First-principles data

Compound; Symmetry; System; Functional; Remark; Result
Ag6Au2Al; Immm; -; EAM (force field); -; "polycrystalline shear wave velocity 1.673 km s⁻¹; Debye temperature (elastic) 219.2 K"
Hf4Zr3Ti3Cu2; R-3m; -; WC; doubtful: it includes the strain energy of another functional's geometry; enthalpy of formation 0.09 eV/atom
Ag2CdGeSe2Te2; Fmm2; (110) surface, 6.1 Å film; HISS+SOC; -; ionization energy 5.96 eV
Li2CaHfF8; I-4; neutral F vacancy (next to 1 Li), 24-atom cell, from the pure elements; r2SCAN+rVV10; -; formation enthalpy 6.93 eV